Simulation summary

zinc blende SiGe in F-43m, no. 216, at 3 GPa
functional: GGA-PBEsol
computed bandgap energy: 0.41 eV
experiment: Si0.5Ge0.5 (alloy, amorphous): optical gap = 1.43 eV (film, hydrogenated a-Si,Ge:H, about 50 at.% Ge, magnetron sputtered, Tauc plot)